DFT results

P42/nmc tetragonal HfO₂, Al on 6.25% of cation sites, compensating O vacancies on 1.56% of O sites, coherent with the (111) plane of the polar phase at -1% biaxial strain, in its own most stable orientation, one SQS supercell (Hf₃₀Al₂O₆₃) by LDA (remark: not checked against measurements; the tetragonal cell is distorted, and is tetragonal only on average) → pseudocubic lattice parameter, shortest axis 4.998 Å, intermediate pseudocubic lattice parameter 5.001 Å, length of the longest pseudocubic cell edge 5.121 Å
magnesia (MgO), substitutional Pb impurity at the Mg site (Pb_Mg), neutral charge state by PBEsol → on-site IFC of Pb (isotropic) 15.6 eV/Å²
initially clean InP(110) with 2.0 adsorbed HBr molecules per nm², A = 1.47 nm² per surface cell by r2SCAN+rVV10 (remark: from a provisional projection) → average Br–In ICOHP of added Br bonded to 1 In -5.11 eV, ICOBI_avg (Br–In) for added Br with 1 Br–In bonds 0.84
phosphosilicate glass with one P to eight Si (modelled as Si32P4O74), reaction P-O + HF → P-F + H-O of one molecule with one P-O bond, at one 1.56 Å bond picked as typical, with the attacked P bonded to 4 O, and the leaving O to 1 P and 1 Si at an angle of 143° to the bond by rev-vdW-DF2 on r2SCAN+rVV10 geometries (remark: the same calculation in r2SCAN+rVV10 missed its lab check on reaction energies; the glass is a bond-switching model) → reaction energy relative to the gas-phase molecule and the pristine glass (negative = exothermic) -0.13 eV
brookite TiO2 with 1 Al for Ti and 1 Cl for O in 8 formula units, fully optimized lattice, most stable atomic arrangement found by LDA (remark: the same calculation in r2SCAN+rVV10 missed its lab check; these methods wrongly put other TiO2 phases below rutile; the brookite cell's phonons weren't tested) → total energy with respect to the rutile phase -33.3 meV per formula unit
amorphous phase of In-Ga-Zn-O with 2:1:2 cation stoichiometry, In atom (neighbours O at 2.03, 2.05, 2.12, 2.23 and 2.43 Å; nearest metal Zn at 3.15 Å; 2.76 Å from the defect) at interstitial H (charge +1; as a hydroxyl; nearest metals Zn at 2.4 Å, Zn at 2.5 Å, In at 2.8 Å, Ga at 3.0 Å and In at 3.1 Å) by HSE06 ΔSCF on r2SCAN geometries (remark: not checked against measurements; a learned potential made the glass; without the cell's charged background, about 0.2 eV higher per unit of positive charge) → In 3d binding energy relative to the average for indium in the defect-free film 0.43 eV
pair of neutral Sb and I atoms in vacuum, energy: CM frame, scattering: classical, potential: repulsive part, state: lowest found by scalar-relativistic MP2 (remark: not checked against measurements) → σ_MT(E = 100 eV) 5.97 Å², σ_MT(E = 300 eV) 3.79 Å²
Si–C scission (cluster: Si(CH₃)₂(OH)-CH₃, model for: low-k OSG, etchant: aq. OH⁻), 1 M etchant, +3 explicit H2O, direct reaction, no adduct formed by r2SCAN-D4/SMD//B3LYP-D4 (remark: this method missed its lab check) → G(reactant complex) − G(separated reactants) at 25 °C 1.9 kJ mol⁻¹, Gibbs energy of the transition state relative to the separated reactants (Si-O forms, Si-C breaks and H transfer, 25 °C) 147.8 kJ/mol, relative free energy of the product complex (PC) at 25 °C, with the sum of the isolated reactants set to zero -95.5 kJ mol⁻¹
dehydrated amorphous SiO₂ with strained, exposed Si sites and 1.4 free OH/nm², C atom (bonded to 2 O and C) of intact adsorbed acetic acid, surface coverage 0.69 nm⁻² by r2SCAN on r2SCAN+rVV10 geometries (remark: one small patch, and a learned potential made the glass; the surface is metastable, as it has a lower form; at best metastable, as a reacted form is lower) → initial-state Bader charge of C (no core hole) 1.61 e
the gas-phase dissociative ionization e⁻ + nBuOH → CH2CH2OH⁺ (rearranged) + C2H5 + 2 e⁻, parent molecule: 1-butanol by CCSD(T)//ωB97X-D3(BJ) → thermodynamic threshold energy at 0 K 10.16 eV
a single Co adatom on one layer of pseudomorphic Cu on Ru(0001) by PBEsol (remark: the same calculation in r2SCAN+rVV10 missed its lab check on metal adatoms; the added element's arrangement is assumed) → adatom adsorption energy, E_ads = E(slab+atom) − E(slab) − E(atom) -3.503 eV
gaseous C2H5Br, name: bromoethane by B2GP-PLYP-D3(BJ)//ωB97X-D3(BJ) → vertical ionization energy 10.21 eV, first adiabatic ionization energy 10.13 eV
tungsten (W) (space group Im3̄m), interstitial Cl atom (Clᵢ) by r²SCAN → defect relaxation volume (216-site supercell) 20.2 Å3, shortest defect–W distance 2.15 Å, Bader charge of the Cl defect atom -1.09 e
hydroxylated α-Al₂O₃(0001) surface (15.3 bridging OH nm⁻²), reaction O-MoCl4* + H2O → O-MoCl3(OH)* + HCl (co-reactant's ligand exchange; following O-H* + MoCl5 → O-MoCl4* + HCl; the grafted Mo is bonded to one O of the surface), lateral cell area of 1.37 nm² by transition-state theory on rev-vdW-DF2//r2SCAN+rVV10 (remark: r2SCAN+rVV10 missed its lab check on barriers; the products lie above the transition state) → log10 r (r in s⁻¹ per free site), from the gas phase at 1 Torr and 100 °C -0.2, log10 r (r in s⁻¹ per free site), from the gas phase at 1 Torr and 200 °C 0.2, log10 r (r in s⁻¹ per free site), from the gas phase at 1 Torr and 300 °C 0.5, log10 r (r in s⁻¹ per free site), from the gas phase at 1 Torr and 400 °C 0.8, log10 k (s⁻¹) for barrier crossing from the adsorbed state, 100 °C 1.7, log10 k (s⁻¹) for barrier crossing from the adsorbed state, 200 °C 3.9
pair of neutral Ca and Hf atoms in vacuum, lowest state found, E(AB) − E(A) − E(B) by scalar-relativistic r2SCAN (remark: not checked against measurements) → interaction energy at a separation of 0.7 Å 600.2 eV, interaction energy at a separation of 0.8 Å 359.8 eV, interaction energy at a separation of 0.9 Å 221.3 eV
BN (space group F-43m), O on N's site, in its lowest form at each charge by HSE06 (remark: not checked against measurements) → (+1/-1) charge transition level above the VBM at -1.5% hydrostatic volume change 5.528 eV, (+1/-1) charge transition level above the VBM at +1.5% hydrostatic volume change 5.370 eV, ε(+1/-1) − E_VBM at -2% (001) biaxial strain, lowest-energy orientation 5.461 eV, ε(+1/-1) − E_VBM at +2% (001) biaxial strain, lowest-energy orientation 5.076 eV, Fermi level above E_V at which the stable charge state changes between +1 and -1, for the lowest-energy defect orientation at -1% strain under uniaxial stress along [110] 5.394 eV, Fermi level above E_V at which the stable charge state changes between +1 and -1, for the lowest-energy defect orientation at +1% strain under uniaxial stress along [110] 5.335 eV
Si₃N₄ on (001) silicon, Si atom (bonded to 4 Si at 2.29 to 2.45 Å; 3.3 Å from the defect's centre; 2.6 Å into the Si from the interface) at an N dangling bond (backed by two Si) (charge -1; 0.3 Å into the amorphous Si3N4 from the interface) in a stack by HSE06 ΔSCF (remark: atoms' shifts narrowly missed their lab check; one small model of the interface; the frozen core made Si's shifts 12% too large in test molecules) → Si 2p core-level shift relative to the mean binding energy inside defect-free Si -0.59 eV
redox pair [Fe(C₆H₄O₂)(H₂O)₄]⁺/[Fe(C₆H₄O₂)(H₂O)₄]⁰ (aqueous, n = 1), ligand, in any protonation state: catecholate by PBE0-D3(BJ)/SMD//B3LYP-D4 with no outer waters and a literature proton hydration energy (remark: the same calculation in ωB97M-V/SMD missed its lab check; the method's mean absolute error on like measurements is 0.38 V; a ligand is largely a radical, so the oxidation state is only formal) → standard reduction potential vs. SHE -0.01 V
the reaction Co(CH3C(CH2)CH3)Cl* → CoCl* + CH3C(CH2)CH3* on Al/Co-terminated CoAl(110) by rev-vdW-DF2 (remark: this method puts whole depositions too far uphill; the program warned about an electronic state) → reaction energy at infinite separation of the adsorbed species -0.23 eV
tantalum mononitride (TaN) (space group P6̄m2), Cu solute, element-rich limits at μ_i = μ_i(pure element) or where a vacancy formation energy reaches zero, other compounds neglected by PBEsol on r2SCAN geometries (remark: not checked against measurements; this route is in doubt) → activation energy for interstitial diffusion at equilibrium under Ta-rich conditions, referenced to the most stable site 7.63 eV, activation energy for interstitial diffusion at equilibrium under N-rich conditions, referenced to the most stable site 10.30 eV
a Si dangling bond (backed by two Si and one O) near the interface of SiO2 on Si(001), 1.2 Å into the Si from interface 1, total charge 0, reaction: Si-H + H2O → Si-OH + H2 by HSE06 + transition-state theory with a kT/h prefactor (remark: one path at one site in one model; not checked against measurements) → log₁₀ of the forward reaction rate (s⁻¹) including zero-point energy at 125 °C -2.4, log₁₀ of the forward reaction rate (s⁻¹) including zero-point energy at 400 °C 4.1
adsorbate-free monoclinic HfO₂(001) surface, ordered monolayer of the thiol C12H10S (R-SH → RS* + H*, R = biphenyl-4-yl, H* on a surface anion) by r2SCAN+rVV10 on rev-vdW-DF2 geometries (remark: not checked against measurements; a small difference, which magnifies errors; at one density or more, includes a rearrangement of the surface) → reaction energy per additional molecule as coverage goes from 2.53 to 3.79 nm⁻² (negative if favourable) -2.0 eV
the reaction Ir(CH2CHCH2)(CH2CHCH)* → Ir(CH2CHCH2)* + CH2CHCH* on Al/Ir-terminated IrAl(110) by RPBE//rev-vdW-DF2 (remark: this method puts whole depositions too far uphill) → reaction energy at infinite separation of the adsorbed species 0.68 eV
pair of neutral H and Te atoms in vacuum, μ < 0 if Te is δ−, lowest-energy electronic solution found by scalar-relativistic r2SCAN → electric dipole moment at an internuclear distance of 1.2 Å -0.62 D, electric dipole moment at an internuclear distance of 1.3 Å -0.51 D, electric dipole moment at an internuclear distance of 1.4 Å -0.41 D
WF6 adsorbed on bare Ta(110), coverage 0.81 per nm², reacted: split into WF4 (on Ta) and 2 × F (on Ta), 2 W-F bonds opened by r2SCAN+rVV10 (remark: this method missed its lab check; other products may be lower) → adsorption energy with surface reaction, referenced to the gas-phase molecule (exothermic negative) -6.19 eV
wurtzite Zn0.67Mg0.33O with S on 4.17% of the anion sites, stress-free, one quasi-random Zn32Mg16O46S2 cell by r2SCAN+rVV10 → volumetric mass density 4.744 g cm⁻³, effective polar phonon frequency perpendicular to the c axis 434 cm^-1, effective polar phonon frequency along c 399 cm^-1
sinoite (disilicon dinitride oxide), H-O pair (Hᵢ–O_N), charge +1, spin 1/2, about C1 symmetry, nucleus: H with 2 O at 2.34 to 2.42 Å and 2 N at 2.52 to 2.53 Å, part of the defect and with the most spin by PBEsol on HSE06 geometries (remark: this charge is never the stable one) → A_iso(¹H) 1315 MHz, electron–nuclear dipolar coupling A_dip of ¹H (A∥ = A_iso + 2A_dip) 1.08 MHz, integrated spin magnetization in the atom's Voronoi volume 0.819 electrons
reaction AlH(N(CH3)2)2* → Al(N(CH3)2)2* + H* on Al-terminated RuAl(100) by rev-vdW-DF2 (remark: this method puts whole depositions too far uphill) → reaction energy at infinite separation of the adsorbed species 0.97 eV
freestanding Hf₀.₅Zr₀.₅O₂ membrane with (110) faces and 8 cation layers, derived from the monoclinic P21/c polymorph, 2 H₂O adsorbed on each side of the slab per 38 Å² cell, alternating Hf and Zr cation planes by one-shot HSE06 on r2SCAN+rVV10 orbitals and geometries (remark: not checked against measurements; sensitive to the arrangement of H) → ionisation potential shift relative to the clean slab (measured from the bulk valence band maximum, averaged over the two faces) -0.32 eV
the 180° domain wall on (10-10) in wurtzite ZnS, the zigzag inversion boundary IDB* by r²SCAN (remark: not checked against measurements) → areal energy density of the domain wall 154.7 mJ/m², areal energy barrier for rigid domain-wall motion by one step 244.1 mJ/m², polarization jump across the domain wall 127.2 μC cm⁻²
pristine rhodium (111) substrate, surface Rh atom (bonded to H and 9 Rh; level with the adsorbate-free surface's top heavy atom; one of 6 alike) beside reacted SiH3(NiPr2) (split into C6H14NSi (on Rh) and 3 × H (on Rh)), surface coverage 1.01 nm⁻² by r2SCAN on r2SCAN+rVV10 geometries (remark: other products may be lower) → initial-state Bader charge of Rh (no core hole) -0.01 e, Bader charge on core-ionised Rh, counting the hole's positive charge -0.13 e
stepped Si(001)-(2×1) with rebonded SB steps, H-terminated except at the reaction site, reaction Si2H6(g) → Si2H5* + H* (dissociative adsorption) at two neighbouring rebonded atoms at a step's foot (bare Ge and bare Ge), lateral cell area of 4.73 nm² by transition-state theory on rev-vdW-DF2//r2SCAN+rVV10 (remark: r2SCAN+rVV10 missed its lab check on barriers) → log10 k (s⁻¹) for barrier crossing from the adsorbed state, 1000 °C 11.3